Computed values

compound  space group  system  method  remark  result
monoclinic hafnium oxide  P2_1/c, no. 14  C(O)-Sc(Hf), charge 0, spin 1/2, on the O site with 3 Hf at a mean 2.08 Å, about C1 symmetry, nucleus: O with 4 Hf at 2.11 to 2.27 Å, 2.55 Å from the atom with the most spin  PBEsol on HSE06 geometries  the sign means little, as η is near 1  electric quadrupole interaction constant eQV_zz/h of O-17 -1.00 MHz
alpha-quartz silica  P3_221, no. 154  Mg(Si)-Li(i), charge +1, spin 1, about C2 symmetry, nucleus: Si with 4 O at 1.59 to 1.68 Å, 1.68 Å from the atom with the most spin, mean of 2 alike  r²SCAN on HSE06 geometries  the ground state is unsure; the isotropic part lacks core polarization  Si-29 contact hyperfine constant 17.0 MHz; b(²⁹Si) (A∥ = a + 2b) -0.33 MHz
OH-terminated α-Al2O3(0001) with 15.3 bridging OH nm⁻²  -  band of the scissor of CH2 bonded to C and Ru (one mode per cell) at the reacting site after the step Ru(dmbd)(CO)3 → Ru(dmbd)(CO)2* + CO (dmbd = 2,3-dimethylbutadiene), cell area 1.4 nm²  r²SCAN+rVV10  such values missed their lab check in r2SCAN+rVV10; the product may have lower forms  band position (harmonic approximation) 1492 cm^-1
4H-SiC  P63mc  Mg on Si's site next to Si on C's site, on the quasi-cubic site of C and the quasi-cubic site of Si, net spin 1 μB at charge +1 and 0 μB at charge 0, in a metastable form at charge +1  HSE06  one charge is never the lowest (negative U)  (+/0) charge transition level above the VBM 0.46 eV; (+/0) charge transition level below the CBM 2.68 eV